Simulation summary

K2ClBr (R-3m), +2.25% biaxial strain in the (0001) plane; LDA; volume per atom: 30.7 Å³ per atom